First-principles data

Task: estimate the GGA-PBE result for AgPd2Sn (space group F-43m, No. 216).
Answer: unit-cell parameter a 6.519 Å, calculated density 10.54 g cm⁻³ and mean distance to the closest neighbouring atom 2.823 Å